DFT results

Ti₆CN₅ in P2/m, (001)-plane biaxial strain: +1.6%; CHGNet 0.3.0 (machine-learned potential); E(ε) − E(0): 4.495 meV/atom; average in-plane stress (σxx + σyy)/2 (tensile > 0): 4.703 GPa
MoSTe in R3m, (0001)-plane biaxial strain: -1.5%; LDA; E(ε) − E(0): 6.608 meV/atom; average in-plane stress (σxx + σyy)/2 (tensile > 0): -3.530 GPa
tetragonal strontium hafnate, (001)-plane biaxial strain: -1.5%; MACE-MPA-0+D3(BJ) (machine-learned potential); E(ε) − E(0): 5.914 meV/atom; average in-plane stress (σxx + σyy)/2 (tensile > 0): -4.740 GPa
Rb₂GeSe₃ in C2/m, [001] axis strained by -2.4%, remaining dimensions unchanged; CHGNet 0.3.0 (machine-learned potential); E(ε) − E(0): 0.708 meV/atom; σ (uniaxial, tension positive): -0.277 GPa
Ga₃PSb₂ in Imm2, (010)-plane biaxial strain: -2.4%; PBEsol; E(ε) − E(0): 12.57 meV/atom; average in-plane stress (σxx + σyy)/2 (tensile > 0): -3.270 GPa
SiGe₇ in P-43m, (110)-plane biaxial strain: -2%; r2SCAN; E(ε) − E(0): 10.05 meV/atom; average in-plane stress (σxx + σyy)/2 (tensile > 0): -3.771 GPa
Nb₂LiNaO₆ in R3, (11-20)-plane biaxial strain: +2%; PET-OMat-S (machine-learned potential); E(ε) − E(0): 4.537 meV/atom; average in-plane stress (σxx + σyy)/2 (tensile > 0): 2.796 GPa
Zn₄Hg₂Se₃Te₃ in P3m1, +6.75% [11-20]/[0001] shear strain; LDA; E(ε) − E(0): 5.627 meV/atom; shear stress σs: 1.020 GPa